First-principles data

1. hydroxylated wurtzite ZnO(0001) (5.6 bridging OH/nm²), Ti atom (in C9H21O3Ti; bonded to 3 O, and to 2 O of the surface) of the adsorbed product of the step O-H* + Ti(OiPr)4 → O-Ti(OiPr)3* + iPrOH, surface coverage 0.92 nm⁻²: HSE06 ΔSCF on r²SCAN+rVV10 geometries (remark: not checked against measurements; the slab has an unscreened polarization field; the product may have lower forms; less sure for a transition metal in a compound) core-level Ti 2p3/2 binding-energy shift (relative to Ti bonded to 4 O in gaseous Ti(OiPr)4) -2.77 eV
2. bare TiN (100) substrate, surface Ti atom (bonded to 5 N and H, and to Si of the adsorbate; 0.1 Å below the adsorbate-free surface's top heavy atom) beside the adsorbed product of the step Si2H6 → SiH3* + SiH3*, surface coverage 0.86 nm⁻²: r²SCAN ΔSCF on r²SCAN+rVV10 geometries (remark: its lab check passed, but had no case like this; the product may have lower forms) ΔBE(Ti 2p3/2) vs. the substrate peak 0.10 eV, Ti 2p3/2 initial-state shift vs. the substrate line 0.19 eV, final-state contribution to the Ti 2p3/2 core-level shift relative to the substrate peak -0.09 eV